Formula & Space group & System & Theory & Remark & Result & observed \\
\hline
AuLa2LiO2Se2 & P-4m2 & (001)-plane biaxial strain: +1.6% & r2SCAN & - & lattice constant a 4.190 Å; lattice constant c 8.945 Å; density 7.103 g/cm³; mean distance to the nearest neighbour 2.534 Å; shortest distance from Li to its first shell of neighbours 2.665 Å; longest distance from Li to its first shell of neighbours 2.963 Å & - \\
V2RbCsN4 & F-43m & uniaxial strain ∥ [110]: -1% & HSE06 & without LO-TO splitting & highest zone-center phonon 1100 cm-1 & - \\
IrBaSiO6 & P312 & - & HSE06 & doubtful & calculated band gap 0.96 eV & - \\
NaInZrF6 & P312 & on the lattice of NaInTiF6 & HSE06 & - & calculated smallest direct gap 5.491 eV & - \\
NbZnLaCaO6 & P1 & - & PBEsol & - & lattice constant a 5.556 Å; lattice constant b 5.579 Å; lattice constant c 5.580 Å; density 5.859 g/cm³; mean distance to the nearest neighbour 2.053 Å & - \\
Ag3BiTe4 & I4/mmm & - & PET-OMat-S (machine-learned potential) & - & bulk modulus 52 GPa & - \\
RhNa2 & Fm-3m & 3 GPa & PBEsol & - & density of states within about 0.2 eV of the Fermi level 1.622 states/eV per atom; mean Fermi velocity 1.502 10⁵ m/s; largest spin moment on one atom 0.000 μB; spin polarisation near the Fermi level -40.64 % & - \\
AuPdCuLa & Pmmm & - & LDA & - & density of states within about 0.2 eV of the Fermi level 0.624 states/eV per atom; mean Fermi velocity 4.027 10⁵ m/s & - \\
In3CuCo & P3m1 & - & SevenNet-0 (machine-learned potential) & - & lowest optical phonon at the zone centre (negative if imaginary) 73.23 cm⁻¹ & - \\
BaGeN & R-3m & - & vdW-DF2 & - & volume 28.3 Å³/atom & - \\
Co4AgNb & F-43m & - & optPBE-vdW & - & density of states within about 0.2 eV of the Fermi level 1.456 states/eV per atom; spin polarisation near the Fermi level -59.54 %; shear modulus (Hill average) 77.91 GPa; Young's modulus (Hill average) 204.1 GPa; elastic constant C11 269.1 GPa; elastic constant C12 134.0 GPa & - \\
Mo4Hf & R-3m & - & PET-OMat-S (machine-learned potential) & - & formation energy -0.06 eV/atom & - \\
Tl2CaI4 & C2/m & uniaxial strain ∥ [010]: -3.6% & HSE06 & - & calculated smallest direct gap 3.619 eV & - \\
wurtzite MgSe & P63mc & +2.4% biaxial strain in the (11-20) plane & r2SCAN & - & calculated smallest direct gap 3.125 eV & unstrained MgSe (zinc blende, F-43m): band gap 4.05 eV (300 K) \\
Fe5Hf & F-43m & uniaxial strain ∥ [110]: +1.2% & PBEsol & - & lowest optical phonon at the zone centre (negative if imaginary) 161.9 cm⁻¹ & - \\
In4P3Bi & P-43m & - & AM05 & without LO-TO splitting & highest zone-center phonon 284 cm-1 & - \\
In2TeSe & P-6m2 & - & optPBE-vdW & - & formation energy -0.41 eV/atom & - \\
IrTa & P4/mmm & - & AM05 & - & bulk modulus 304 GPa & - \\
YPt2Pd & P4/mmm & - & N12 & - & calculated band gap 0.00 eV & - \\
RuCo2Si2 & I4/mmm & (001)-plane biaxial strain: +2% & PBEsol & - & magnetic moment 0.18 μB/atom & - \\
RbCeS2 & R-3m & - & PBEsol+SOC & - & largest spin moment on one atom 0.866 μB; largest orbital moment on one atom, in size 0.692 μB & - \\
LiNa3Se2 & P-4m2 & - & PBEsol & doubtful & hole mass (harmonic mean over directions) 0.719 m_e & - \\
GaMgLiO3 & Imm2 & - & HSE06 & - & calculated smallest direct gap 5.341 eV & - \\
SnCaKRbO4 & P2/m & - & r2SCAN+D3(BJ) & - & volume 15.1 Å³/atom & - \\